First-principles data

| Formula | Space group | Method | Remark | Result |
|---|---|---|---|---|
| ScHfAu6 | Pmm2 | DFT (r2SCAN) | - | resistivity times mean free path along worst axis 19.5 ×10⁻¹⁶ Ω m² |
| AgHoRaS₃ | C2/m | hybrid DFT (HSE06) | 4f levels left out | calculated band gap 1.97 eV |
| RbPbIBr2 | P4/mbm | r²SCAN+rVV10 shifted to the HSE06 gap | - | refractive index at long wavelengths 2.13; electronic permittivity 4.55; refractive index at 589 nm 2.38; birefringence at long wavelengths 0.261; birefringence at 589 nm 0.590; onset of direct absorption at 1 per μm 2.19 eV |
| LaMgPdGe2 | I-4m2 | DFT (r2SCAN) | - | plasma frequency 3.85 eV; rms Fermi velocity 6.54 ×10⁵ m/s; resistivity times mean free path 22.6 ×10⁻¹⁶ Ω m²; lowest plasma frequency 3.42 eV; highest plasma frequency 4.05 eV; resistivity times mean free path along best axis 21.8 ×10⁻¹⁶ Ω m² |